Computed values

crystal  space group  system  theory  remark  result  measured
Co14Au intermetallic  P4_2/mnm  (101) slab  r²SCAN  -  work function φ 4.61 eV  -
NaSi2N3  Cmc21  -  r²SCAN+rVV10  -  compression modulus 202 GPa  -
ScTi3As2 (scandium titanium arsenide)  I4mm  -  r²SCAN  -  compression modulus 124 GPa  -
Ba8Cr7AsF40  P1  -  r²SCAN+U  -  mean atomic volume 14.2 Å³/atom  -
VCr2C2 (vanadium chromium carbide)  Cmcm  (011) slab  r²SCAN  -  work function φ 3.96 eV  -
Y7Rh2Te2 (yttrium rhodium telluride)  Imm2  -  r²SCAN  -  formation energy from the elements -0.96 eV atom⁻¹  -
Mn3Al2Ge  Cmmm  (131) surface  r²SCAN  -  r²SCAN adsorption energy of O -1.312 eV  -
TbGaI (terbium gallium iodide)  P-3m1  -  r²SCAN+D4  -  mean atomic volume 29.0 Å³/atom  -
MgCrO4  C2/m  -  HSE  -  theoretical minimum direct band gap 3.94 eV; theoretical density 3.13 g cm⁻³; ΔE vs. competing phases 18 meV/atom  -
Rb2HgTe2 (rubidium mercury telluride)  Ibam  (010) slab  r²SCAN+rVV10  -  electron affinity (semilocal DFT) 2.46 eV; ionisation energy I at the semilocal level 3.94 eV  -
AgHg2F3 (silver mercury fluoride)  C2/m  -  HSE  -  theoretical electronic band gap 1.71 eV  -
ThNF  R-3m  -  r²SCAN  -  magnetization M 0.00 μB per atom  -
Au2SiO3  P2_12_12_1  -  r²SCAN, without spin-orbit coupling, over all directions  -  conduction-band effective mass 1.36 m_0  -
Bi2SeS2  Pnma  -  HSE  -  mean atomic volume 28.0 Å³/atom  -
beta-Y2Si2O7  -  -  r²SCAN  -  theoretical density 4.01 g cm⁻³; ΔE vs. competing phases -23 meV/atom; cohesive energy 6.91 eV atom⁻¹  density 4.05 g/cm³ (keiviite, monoclinic, thortveitite group)
NiGeP  P21/c  -  r²SCAN  -  theoretical density 6.23 g cm⁻³; ΔE vs. competing phases 47 meV/atom; cohesive energy 4.25 eV atom⁻¹; N(EF) 0.13 per eV per atom  -
Mg8Hg3ZrS12  P1  (001) surface  r²SCAN  -  γ_surf 0.38 J/m²  -
B-type Dy2O3  -  -  r²SCAN, with faces that a learned potential relaxed and DFT didn't  -  energy of formation of a 5 nm nanocrystal based on surface slabs optimised with an ML potential instead of DFT -3.749 eV atom⁻¹  -
Hf3CoAl2C (hafnium cobalt aluminum carbide)  Fd-3m  -  r²SCAN  -  magnetization M 0.00 μB per atom  -
AuSn11O24 (gold tin oxide)  P2/m  -  r²SCAN  -  highest magnetic moment on any atom 0.34 μB; magnetisation μ0M 0.00 T  -
PrSn3  Pm-3m  (111) surface  DFT-LDA  -  γ_surf 0.63 J/m²  -
Nb4Ni2C (niobium nickel carbide)  Fd-3m  (111) slab  r²SCAN  on the NbNi side of (111), O next to Nb, H to Nb and Ni  H2O dissociation barrier relative to the adsorbed molecule at the r2SCAN level 0.32 eV; energy of dissociatively adsorbed H2O with adjacent fragments, using the r²SCAN functional -2.28 eV; ETS for H2O dissociation in r2SCAN -0.792 eV  -
double perovskite Ba2MgWO6  Fm-3m  -  r²SCAN+rVV10  -  formation energy from the elements -3.08 eV atom⁻¹  -
Zn2GaO2N  Cmc21  -  r²SCAN+rVV10  -  compression modulus 168 GPa  -